Computed values

| crystal | functional | remark | result |
|---|---|---|---|
| amorphous Nb43Ta30Ti27 oxide | r2SCAN+rVV10 | a learned potential made the glass | phonon heat capacity Cv(500 K) in the harmonic approximation 0.508 J g⁻¹ K⁻¹; phonon heat capacity Cv(600 K) in the harmonic approximation 0.527 J g⁻¹ K⁻¹ |
| non-crystalline Sn0.07As0.25Se0.68 | r2SCAN+rVV10 | a learned potential made the glass | phonon heat capacity Cv(500 K) in the harmonic approximation 0.303 J g⁻¹ K⁻¹; phonon heat capacity Cv(600 K) in the harmonic approximation 0.305 J g⁻¹ K⁻¹ |
| non-crystalline Ag0.22Ge0.19As0.29Se0.3 | r2SCAN+rVV10 | a learned potential made the glass | phonon heat capacity Cv(100 K) in the harmonic approximation 0.218 J g⁻¹ K⁻¹; phonon heat capacity Cv(150 K) in the harmonic approximation 0.256 J g⁻¹ K⁻¹; phonon heat capacity Cv(200 K) in the harmonic approximation 0.273 J g⁻¹ K⁻¹; phonon heat capacity Cv(250 K) in the harmonic approximation 0.283 J g⁻¹ K⁻¹; phonon heat capacity Cv(300 K) in the harmonic approximation 0.288 J g⁻¹ K⁻¹; phonon heat capacity Cv(400 K) in the harmonic approximation 0.293 J g⁻¹ K⁻¹ |
| non-crystalline La0.64Sr0.36O1.32 | r2SCAN+rVV10 | a learned potential made the glass | phonon heat capacity Cv(500 K) in the harmonic approximation 0.388 J g⁻¹ K⁻¹; phonon heat capacity Cv(600 K) in the harmonic approximation 0.394 J g⁻¹ K⁻¹ |
| a-Ni0.63B0.37 | DFT-r2SCAN | a learned potential made the glass | phonon heat capacity Cv(100 K) in the harmonic approximation 0.223 J g⁻¹ K⁻¹; phonon heat capacity Cv(150 K) in the harmonic approximation 0.331 J g⁻¹ K⁻¹; phonon heat capacity Cv(200 K) in the harmonic approximation 0.405 J g⁻¹ K⁻¹; phonon heat capacity Cv(250 K) in the harmonic approximation 0.456 J g⁻¹ K⁻¹; phonon heat capacity Cv(300 K) in the harmonic approximation 0.492 J g⁻¹ K⁻¹; phonon heat capacity Cv(400 K) in the harmonic approximation 0.535 J g⁻¹ K⁻¹ |
| non-crystalline Ge0.47Sb0.09Te0.15Se0.29 | r2SCAN+rVV10 | a learned potential made the glass | phonon heat capacity Cv(500 K) in the harmonic approximation 0.282 J g⁻¹ K⁻¹; phonon heat capacity Cv(600 K) in the harmonic approximation 0.283 J g⁻¹ K⁻¹ |
| non-crystalline Si0.35Se0.65 | r2SCAN+rVV10 | a learned potential made the glass | phonon heat capacity Cv(100 K) in the harmonic approximation 0.225 J g⁻¹ K⁻¹; phonon heat capacity Cv(150 K) in the harmonic approximation 0.283 J g⁻¹ K⁻¹; phonon heat capacity Cv(200 K) in the harmonic approximation 0.321 J g⁻¹ K⁻¹; phonon heat capacity Cv(250 K) in the harmonic approximation 0.345 J g⁻¹ K⁻¹; phonon heat capacity Cv(300 K) in the harmonic approximation 0.361 J g⁻¹ K⁻¹; phonon heat capacity Cv(400 K) in the harmonic approximation 0.380 J g⁻¹ K⁻¹ |
| non-crystalline N-Si (50 at.% Si, balance N, ρ = 3.029 g/cm³) | r2SCAN+rVV10 | a learned potential made the glass | phonon heat capacity Cv(100 K) in the harmonic approximation 0.169 J g⁻¹ K⁻¹; phonon heat capacity Cv(150 K) in the harmonic approximation 0.326 J g⁻¹ K⁻¹; phonon heat capacity Cv(200 K) in the harmonic approximation 0.470 J g⁻¹ K⁻¹; phonon heat capacity Cv(250 K) in the harmonic approximation 0.594 J g⁻¹ K⁻¹; phonon heat capacity Cv(300 K) in the harmonic approximation 0.696 J g⁻¹ K⁻¹; phonon heat capacity Cv(400 K) in the harmonic approximation 0.845 J g⁻¹ K⁻¹ |
| non-crystalline La0.58Sr0.42O1.29 | r2SCAN+rVV10 | a learned potential made the glass | phonon heat capacity Cv(100 K) in the harmonic approximation 0.199 J g⁻¹ K⁻¹; phonon heat capacity Cv(150 K) in the harmonic approximation 0.271 J g⁻¹ K⁻¹; phonon heat capacity Cv(200 K) in the harmonic approximation 0.316 J g⁻¹ K⁻¹; phonon heat capacity Cv(250 K) in the harmonic approximation 0.344 J g⁻¹ K⁻¹; phonon heat capacity Cv(300 K) in the harmonic approximation 0.362 J g⁻¹ K⁻¹; phonon heat capacity Cv(400 K) in the harmonic approximation 0.383 J g⁻¹ K⁻¹ |
| amorphous Ge36Te39S25 | r2SCAN+rVV10 | a learned potential made the glass | phonon heat capacity Cv(100 K) in the harmonic approximation 0.201 J g⁻¹ K⁻¹; phonon heat capacity Cv(150 K) in the harmonic approximation 0.240 J g⁻¹ K⁻¹; phonon heat capacity Cv(200 K) in the harmonic approximation 0.260 J g⁻¹ K⁻¹; phonon heat capacity Cv(250 K) in the harmonic approximation 0.272 J g⁻¹ K⁻¹; phonon heat capacity Cv(300 K) in the harmonic approximation 0.279 J g⁻¹ K⁻¹; phonon heat capacity Cv(400 K) in the harmonic approximation 0.286 J g⁻¹ K⁻¹ |
| amorphous Si56C44 at 2.342 g/cm³ | r2SCAN+rVV10 | a learned potential made the glass | phonon heat capacity Cv(100 K) in the harmonic approximation 0.203 J g⁻¹ K⁻¹; phonon heat capacity Cv(150 K) in the harmonic approximation 0.381 J g⁻¹ K⁻¹; phonon heat capacity Cv(200 K) in the harmonic approximation 0.538 J g⁻¹ K⁻¹; phonon heat capacity Cv(250 K) in the harmonic approximation 0.667 J g⁻¹ K⁻¹; phonon heat capacity Cv(300 K) in the harmonic approximation 0.768 J g⁻¹ K⁻¹; phonon heat capacity Cv(400 K) in the harmonic approximation 0.907 J g⁻¹ K⁻¹ |
| non-crystalline SiCaAlOxNy (Si:Ca:Al = 65:24:11, O:N = 63:37) | r2SCAN+rVV10 | a learned potential made the glass | phonon heat capacity Cv(500 K) in the harmonic approximation 0.931 J g⁻¹ K⁻¹; phonon heat capacity Cv(600 K) in the harmonic approximation 0.986 J g⁻¹ K⁻¹ |
| non-crystalline Si0.25As0.07Sb0.1Se0.58 | r2SCAN+rVV10 | a learned potential made the glass | phonon heat capacity Cv(500 K) in the harmonic approximation 0.342 J g⁻¹ K⁻¹; phonon heat capacity Cv(600 K) in the harmonic approximation 0.346 J g⁻¹ K⁻¹ |
| non-crystalline Ge0.48Si0.12Se0.4 | r2SCAN+rVV10 | a learned potential made the glass | phonon heat capacity Cv(100 K) in the harmonic approximation 0.226 J g⁻¹ K⁻¹; phonon heat capacity Cv(150 K) in the harmonic approximation 0.278 J g⁻¹ K⁻¹; phonon heat capacity Cv(200 K) in the harmonic approximation 0.306 J g⁻¹ K⁻¹; phonon heat capacity Cv(250 K) in the harmonic approximation 0.322 J g⁻¹ K⁻¹; phonon heat capacity Cv(300 K) in the harmonic approximation 0.332 J g⁻¹ K⁻¹; phonon heat capacity Cv(400 K) in the harmonic approximation 0.342 J g⁻¹ K⁻¹ |
| non-crystalline Ge0.1Sb0.25Se0.55S0.1 | r2SCAN+rVV10 | a learned potential made the glass | phonon heat capacity Cv(500 K) in the harmonic approximation 0.290 J g⁻¹ K⁻¹; phonon heat capacity Cv(600 K) in the harmonic approximation 0.292 J g⁻¹ K⁻¹ |
| non-crystalline LaHfOxNy (La:Hf = 59:41, O:N = 72:28) | r2SCAN+rVV10 | a learned potential made the glass | phonon heat capacity Cv(500 K) in the harmonic approximation 0.322 J g⁻¹ K⁻¹; phonon heat capacity Cv(600 K) in the harmonic approximation 0.330 J g⁻¹ K⁻¹ |
| a-Fe0.63Zr0.15B0.22 | DFT-r2SCAN | a learned potential made the glass | phonon heat capacity Cv(500 K) in the harmonic approximation 0.459 J g⁻¹ K⁻¹; phonon heat capacity Cv(600 K) in the harmonic approximation 0.467 J g⁻¹ K⁻¹ |
| non-crystalline As0.5Te0.3Sb0.2 | r2SCAN+rVV10 | a learned potential made the glass | phonon heat capacity Cv(500 K) in the harmonic approximation 0.246 J g⁻¹ K⁻¹; phonon heat capacity Cv(600 K) in the harmonic approximation 0.247 J g⁻¹ K⁻¹ |
| non-crystalline Zn0.66Ga0.34O1.17 | r2SCAN+rVV10 | a learned potential made the glass | phonon heat capacity Cv(500 K) in the harmonic approximation 0.572 J g⁻¹ K⁻¹; phonon heat capacity Cv(600 K) in the harmonic approximation 0.589 J g⁻¹ K⁻¹ |
| non-crystalline SiCaOxNy (Si:Ca = 80:20, O:N = 48:52) | r2SCAN+rVV10 | a learned potential made the glass | phonon heat capacity Cv(500 K) in the harmonic approximation 0.930 J g⁻¹ K⁻¹; phonon heat capacity Cv(600 K) in the harmonic approximation 0.989 J g⁻¹ K⁻¹ |
| amorphous Hf oxynitride with 39% N | r2SCAN+rVV10 | a learned potential made the glass | phonon heat capacity Cv(500 K) in the harmonic approximation 0.292 J g⁻¹ K⁻¹; phonon heat capacity Cv(600 K) in the harmonic approximation 0.301 J g⁻¹ K⁻¹ |
| non-crystalline SiBaBOxNy (Si:Ba:B = 56:34:10, O:N = 75:25) | r2SCAN+rVV10 | a learned potential made the glass | phonon heat capacity Cv(100 K) in the harmonic approximation 0.209 J g⁻¹ K⁻¹; phonon heat capacity Cv(150 K) in the harmonic approximation 0.293 J g⁻¹ K⁻¹; phonon heat capacity Cv(200 K) in the harmonic approximation 0.361 J g⁻¹ K⁻¹; phonon heat capacity Cv(250 K) in the harmonic approximation 0.418 J g⁻¹ K⁻¹; phonon heat capacity Cv(300 K) in the harmonic approximation 0.464 J g⁻¹ K⁻¹; phonon heat capacity Cv(400 K) in the harmonic approximation 0.533 J g⁻¹ K⁻¹ |
| non-crystalline Hf0.57Ti0.24Al0.11Si0.08O1.945 | r2SCAN+rVV10 | a learned potential made the glass | phonon heat capacity Cv(100 K) in the harmonic approximation 0.138 J g⁻¹ K⁻¹; phonon heat capacity Cv(150 K) in the harmonic approximation 0.212 J g⁻¹ K⁻¹; phonon heat capacity Cv(200 K) in the harmonic approximation 0.273 J g⁻¹ K⁻¹; phonon heat capacity Cv(250 K) in the harmonic approximation 0.320 J g⁻¹ K⁻¹; phonon heat capacity Cv(300 K) in the harmonic approximation 0.355 J g⁻¹ K⁻¹; phonon heat capacity Cv(400 K) in the harmonic approximation 0.402 J g⁻¹ K⁻¹ |
| amorphous Ge44Sb21S23Se12 | r2SCAN+rVV10 | a learned potential made the glass | phonon heat capacity Cv(100 K) in the harmonic approximation 0.219 J g⁻¹ K⁻¹; phonon heat capacity Cv(150 K) in the harmonic approximation 0.268 J g⁻¹ K⁻¹; phonon heat capacity Cv(200 K) in the harmonic approximation 0.293 J g⁻¹ K⁻¹; phonon heat capacity Cv(250 K) in the harmonic approximation 0.306 J g⁻¹ K⁻¹; phonon heat capacity Cv(300 K) in the harmonic approximation 0.314 J g⁻¹ K⁻¹; phonon heat capacity Cv(400 K) in the harmonic approximation 0.323 J g⁻¹ K⁻¹ |